Formula & Space group & System & Method & Remark & Highest optical phonon frequency at Γ [cm^-1] \\
\hline
AuInSn & R-3m & - & PBEsol & without LO-TO splitting & 129 \\
tetragonal CaGa$_2$SiN$_4$ & I-42m, No. 121 & - & PBEsol & without LO-TO splitting & 819 \\
trigonal Cd$_5$HgS$_4$Te$_2$ & P3m1, No. 156 & - & Stillinger-Weber (force field) & without LO-TO splitting & 362 \\
trigonal ordered Cd$_{0.25}$Zn$_{0.75}$S$_{0.75}$Te$_{0.25}$ & P3m1, No. 156 & - & r²SCAN & without LO-TO splitting & 333 \\
monoclinic LuTaO$_4$ & P2/c, No. 13 & - & r²SCAN & without LO-TO splitting & 822 \\
orthorhombic InGaO$_3$ & Cmc2$_1$, No. 36 & uniaxial strain ∥ [100]: +1.5% & r2SCAN+D3(BJ) & without LO-TO splitting & 717 \\
Cu2SiO3 & Imm2 & - & PBEsol & without LO-TO splitting & 944 \\
orthorhombic KAlSeTe & I2$_1$2$_1$2$_1$, No. 24 & - & PET-MAD-S 1.6 (machine-learned potential) & without LO-TO splitting & 367 \\
cubic CrIn$_4$ & Im-3m, No. 229 & - & r²SCAN & without LO-TO splitting & 266 \\
Cu2GaAlTe4 & I-4 & - & MACE-MPA-0 (machine-learned potential) & without LO-TO splitting & 279 \\
orthorhombic ordered Mg$_{0.25}$Zn$_{0.75}$Se$_{0.75}$Te$_{0.25}$ & Amm2, No. 38 & under biaxial strain of +3% in the (001) plane, other dimensions fixed & PBEsol & without LO-TO splitting & 256 \\
Li5H4F & R-3m & - & PET-MAD-S 1.6 (machine-learned potential) & without LO-TO splitting & 1139 \\
tetragonal ordered Ga$_{0.8}$Al$_{0.2}$Sb$_{0.8}$As$_{0.2}$ & I-4m2, No. 119 & - & PBEsol & without LO-TO splitting & 335 \\
tetragonal Ta$_4$GaSi & I422, No. 97 & - & PBEsol & without LO-TO splitting & 396 \\
wolframite-type ScTaO$_4$ & P2/c, No. 13 & under biaxial strain of +1.5% in the (010) plane, other dimensions fixed & HSE06 & without LO-TO splitting & 814 \\
tetragonal CaRu$_2$Sb$_2$ & I4/mmm, No. 139 & - & r²SCAN & without LO-TO splitting & 253 \\
tetragonal MoNbCu$_3$Al$_3$ & P4mm, No. 99 & - & PBEsol & without LO-TO splitting & 363 \\
cubic ScPtCuIn & F-43m, No. 216 & cell parameters taken from ScPtPdIn & HSE12 & without LO-TO splitting & 221 \\
cubic NaSr$_4$B$_3$N$_6$ & Im-3m, No. 229 & - & PBEsol & without LO-TO splitting & 1690 \\
orthorhombic Nb$_5$Cr & Cmmm, No. 65 & ε$_{biax}$ = -3.6% in the (010) plane & PBEsol & without LO-TO splitting & 257 \\
orthorhombic Si$_2$CN$_4$ & Aea2, No. 41 & ε$_{biax}$ = +1% in the (001) plane & PBEsol & without LO-TO splitting & 2273 \\
monoclinic ordered Al$_{1.5}$In$_{0.5}$S$_3$ & Cm, No. 8 & ε$_{biax}$ = +2% in the (001) plane & r²SCAN & without LO-TO splitting & 508 \\
TaAlCu4 & F-43m & - & EAM (force field) & without LO-TO splitting & 370 \\
tetragonal IrIn$_6$ & P4/mmm, No. 123 & - & MACE-MPA-0 (machine-learned potential) & without LO-TO splitting & 145 \\